[r2SCAN meta-GGA] Cs3Li2GaMo4O16 (space group I-42d): Pugh ratio (K/G) = 1.54, speed of sound (longitudinal) = 3.24 km s⁻¹, speed of sound (transverse waves) = 1.91 km s⁻¹, average elastic wave velocity vm = 2.12 km s⁻¹, θD = 243 K, glass limit of κ_lat = 0.58 W m⁻¹ K⁻¹
[r²SCAN+rVV10] BaYS2F (space group P4/mmm): Pugh ratio (K/G) = 1.76, speed of sound (longitudinal) = 5.39 km s⁻¹, speed of sound (transverse waves) = 3.06 km s⁻¹, average elastic wave velocity vm = 3.41 km s⁻¹, θD = 349 K, glass limit of κ_lat = 0.76 W m⁻¹ K⁻¹
[r2SCAN meta-GGA] La3Cu2Sn4 (space group C2/m) (remark: metallic, and in good metals electrons carry most of the heat): Pugh ratio (K/G) = 1.66, speed of sound (longitudinal) = 4.16 km s⁻¹, speed of sound (transverse waves) = 2.40 km s⁻¹, average elastic wave velocity vm = 2.67 km s⁻¹, θD = 266 K, glass limit of κ_lat = 0.56 W m⁻¹ K⁻¹
[r2SCAN meta-GGA] TaNi2Zn (space group P4/mmm) (remark: metallic, and in good metals electrons carry most of the heat): Pugh ratio (K/G) = 2.58, speed of sound (longitudinal) = 4.99 km s⁻¹, speed of sound (transverse waves) = 2.52 km s⁻¹, average elastic wave velocity vm = 2.83 km s⁻¹, θD = 360 K, glass limit of κ_lat = 1.0 W m⁻¹ K⁻¹
[r²SCAN+rVV10] Cs3CdCl5 (space group I4/mcm): Pugh ratio (K/G) = 1.84, speed of sound (longitudinal) = 2.71 km s⁻¹, speed of sound (transverse waves) = 1.52 km s⁻¹, average elastic wave velocity vm = 1.69 km s⁻¹, θD = 155 K, glass limit of κ_lat = 0.30 W m⁻¹ K⁻¹
[r2SCAN meta-GGA] ScHfAl4 (space group F-43m) (remark: metallic, and in good metals electrons carry most of the heat): Pugh ratio (K/G) = 1.16, speed of sound (longitudinal) = 6.77 km s⁻¹, speed of sound (transverse waves) = 4.29 km s⁻¹, average elastic wave velocity vm = 4.72 km s⁻¹, θD = 542 K, glass limit of κ_lat = 1.3 W m⁻¹ K⁻¹
[r2SCAN meta-GGA] SrRhIrSi2 (space group I-4m2) (remark: metallic, and in good metals electrons carry most of the heat): Pugh ratio (K/G) = 1.26, speed of sound (longitudinal) = 5.11 km s⁻¹, speed of sound (transverse waves) = 3.17 km s⁻¹, average elastic wave velocity vm = 3.50 km s⁻¹, θD = 398 K, glass limit of κ_lat = 0.93 W m⁻¹ K⁻¹
[r2SCAN meta-GGA] Y2Ru2Sn (space group C2/c) (remark: metallic, and in good metals electrons carry most of the heat): Pugh ratio (K/G) = 2.66, speed of sound (longitudinal) = 4.58 km s⁻¹, speed of sound (transverse waves) = 2.29 km s⁻¹, average elastic wave velocity vm = 2.57 km s⁻¹, θD = 275 K, glass limit of κ_lat = 0.66 W m⁻¹ K⁻¹
[r²SCAN+rVV10] BaAs2Se4 (space group Cc): Pugh ratio (K/G) = 2.37, speed of sound (longitudinal) = 2.71 km s⁻¹, speed of sound (transverse waves) = 1.41 km s⁻¹, average elastic wave velocity vm = 1.58 km s⁻¹, θD = 154 K, glass limit of κ_lat = 0.33 W m⁻¹ K⁻¹
[r2SCAN meta-GGA] CmTaO4 (space group P2/c): Pugh ratio (K/G) = 2.26, speed of sound (longitudinal) = 4.90 km s⁻¹, speed of sound (transverse waves) = 2.59 km s⁻¹, average elastic wave velocity vm = 2.89 km s⁻¹, θD = 366 K, glass limit of κ_lat = 1.0 W m⁻¹ K⁻¹
[r2SCAN meta-GGA] Y3Mg3RhAu2 (space group P-62m) (remark: metallic, and in good metals electrons carry most of the heat): Pugh ratio (K/G) = 3.92, speed of sound (longitudinal) = 3.87 km s⁻¹, speed of sound (transverse waves) = 1.69 km s⁻¹, average elastic wave velocity vm = 1.91 km s⁻¹, θD = 202 K, glass limit of κ_lat = 0.51 W m⁻¹ K⁻¹
[r²SCAN+rVV10] 1T-niobium(IV) telluride (remark: metallic, and in good metals electrons carry most of the heat): Pugh ratio (K/G) = 1.38, speed of sound (longitudinal) = 3.08 km s⁻¹, speed of sound (transverse waves) = 1.87 km s⁻¹, average elastic wave velocity vm = 2.07 km s⁻¹, θD = 205 K, glass limit of κ_lat = 0.42 W m⁻¹ K⁻¹